DFT results

* Ga7ZnLa2 (P-4m2, tetragonal): r²SCAN imaginary dielectric function ε2 (interband only) at 0.5 eV 54, imaginary dielectric function ε2 (interband only) at 0.75 eV 58, imaginary dielectric function ε2 (interband only) at 1 eV 46, imaginary dielectric function ε2 (interband only) at 1.25 eV 40, imaginary dielectric function ε2 (interband only) at 1.5 eV 39, imaginary dielectric function ε2 (interband only) at 2 eV 27
* MoTa3 (P2_1/m, monoclinic): r²SCAN imaginary dielectric function ε2 (interband only) at 0.5 eV 112, imaginary dielectric function ε2 (interband only) at 0.75 eV 56, imaginary dielectric function ε2 (interband only) at 1 eV 40, imaginary dielectric function ε2 (interband only) at 1.25 eV 25, imaginary dielectric function ε2 (interband only) at 1.5 eV 17, imaginary dielectric function ε2 (interband only) at 2 eV 18
* Ni2As (P4/nmm, tetragonal): r²SCAN imaginary dielectric function ε2 (interband only) at 0.5 eV 43, imaginary dielectric function ε2 (interband only) at 0.75 eV 35, imaginary dielectric function ε2 (interband only) at 1 eV 23, imaginary dielectric function ε2 (interband only) at 1.25 eV 23, imaginary dielectric function ε2 (interband only) at 1.5 eV 21, imaginary dielectric function ε2 (interband only) at 2 eV 15
* Ru7Lu4Ge6 (Im-3m, cubic): r²SCAN imaginary dielectric function ε2 (interband only) at 0.5 eV 49, imaginary dielectric function ε2 (interband only) at 0.75 eV 40, imaginary dielectric function ε2 (interband only) at 1 eV 28, imaginary dielectric function ε2 (interband only) at 1.25 eV 32, imaginary dielectric function ε2 (interband only) at 1.5 eV 23, imaginary dielectric function ε2 (interband only) at 2 eV 25
* In5Te3 (Cmcm, orthorhombic): r²SCAN+rVV10 imaginary dielectric function ε2 (interband only) at 0.5 eV 37, imaginary dielectric function ε2 (interband only) at 0.75 eV 23, imaginary dielectric function ε2 (interband only) at 1 eV 21, imaginary dielectric function ε2 (interband only) at 1.25 eV 29, imaginary dielectric function ε2 (interband only) at 1.5 eV 34, imaginary dielectric function ε2 (interband only) at 2 eV 32
* PtY2Te (R-3m, rhombohedral): r²SCAN+rVV10 imaginary dielectric function ε2 (interband only) at 0.5 eV 41, imaginary dielectric function ε2 (interband only) at 0.75 eV 26, imaginary dielectric function ε2 (interband only) at 1 eV 14, imaginary dielectric function ε2 (interband only) at 1.25 eV 16, imaginary dielectric function ε2 (interband only) at 1.5 eV 15, imaginary dielectric function ε2 (interband only) at 2 eV 4.0
* Zn4Hf3Mg (Pmmm, orthorhombic): r²SCAN imaginary dielectric function ε2 (interband only) at 0.5 eV 45, imaginary dielectric function ε2 (interband only) at 0.75 eV 38, imaginary dielectric function ε2 (interband only) at 1 eV 31, imaginary dielectric function ε2 (interband only) at 1.25 eV 34, imaginary dielectric function ε2 (interband only) at 1.5 eV 28, imaginary dielectric function ε2 (interband only) at 2 eV 23
* La2PBr2 (P-3m1): r²SCAN+rVV10 imaginary dielectric function ε2 (interband only) at 0.5 eV 0.03, imaginary dielectric function ε2 (interband only) at 0.75 eV 0.48, imaginary dielectric function ε2 (interband only) at 1 eV 0.55, imaginary dielectric function ε2 (interband only) at 1.25 eV 0.36, imaginary dielectric function ε2 (interband only) at 1.5 eV 0.90, imaginary dielectric function ε2 (interband only) at 2 eV 3.1
* ZnCu4Ti (F-43m, cubic): r²SCAN imaginary dielectric function ε2 (interband only) at 0.5 eV 94, imaginary dielectric function ε2 (interband only) at 0.75 eV 136, imaginary dielectric function ε2 (interband only) at 1 eV 65, imaginary dielectric function ε2 (interband only) at 1.25 eV 38, imaginary dielectric function ε2 (interband only) at 1.5 eV 37, imaginary dielectric function ε2 (interband only) at 2 eV 24
* Sn3ZnPt2Ca2 (Cm, monoclinic): r²SCAN imaginary dielectric function ε2 (interband only) at 3 eV 12, imaginary dielectric function ε2 (interband only) at 5 eV 7.0
* Al2InPd8 (C2/m, monoclinic): r²SCAN imaginary dielectric function ε2 (interband only) at 3 eV 9.3, imaginary dielectric function ε2 (interband only) at 5 eV 5.3
* Mg23Pr6C (Fm-3m, cubic): r²SCAN imaginary dielectric function ε2 (interband only) at 0.5 eV 71, imaginary dielectric function ε2 (interband only) at 0.75 eV 86, imaginary dielectric function ε2 (interband only) at 1 eV 58, imaginary dielectric function ε2 (interband only) at 1.25 eV 41, imaginary dielectric function ε2 (interband only) at 1.5 eV 32, imaginary dielectric function ε2 (interband only) at 2 eV 23